DFT results

When a dilute Ca solute in Fe3Ir4 in I4/mmm is calculated with DFT-r2SCAN, the Ca solution energy E_sol is 0.44 eV, the calcium solution energy E_sol at saturation is 2.02 eV and the Ca-induced volume change per dopant atom is 8.7 Å^3.

We ran DFT-r2SCAN on a dilute Ca solute in rhombohedral Ta4C2N in R-3m and found that its Ca solution energy E_sol is -0.87 eV, its calcium solution energy E_sol at saturation is 0.13 eV and its Ca-induced volume change per dopant atom is 3.7 Å^3.

We ran DFT-r2SCAN on a dilute Ca solute in hexagonal Co3Pd in P63/mmc and found that its Ca solution energy E_sol is 1.79 eV, its calcium solution energy E_sol at saturation is 3.96 eV and its Ca-induced volume change per dopant atom is 13.4 Å^3.

When a dilute Ca solute in monoclinic Hf3Zr2N4 in C2/m is calculated with DFT-PBEsol, the Ca solution energy E_sol is 0.86 eV, the calcium solution energy E_sol at saturation is 0.86 eV and the Ca-induced volume change per dopant atom is 3.9 Å^3.